| Compound | System | Theory | Remark | Result |
|---|---|---|---|---|
| W(CO)6 adsorbed on AlN(0001), with NH2 on three in four of the top Al atoms and NH3 on the rest | coverage 1.00 per nm², intact | r2SCAN+rVV10 | the slab has an unscreened polarization field | min. nonbonded d(O···H), O in adsorbate, H in surface 2.57 Å |
| neutral loss of NH2 on electron ionization of gaseous VO(NH2)2 (products: VO(NH2)⁺ + NH2 + 2 e⁻) | - | CCSD(T)//ωB97X-D3(BJ) | not checked against measurements; some of this molecule's thresholds have a large triples correction | thermochemical reaction threshold ΔE(0 K) 11.58 eV |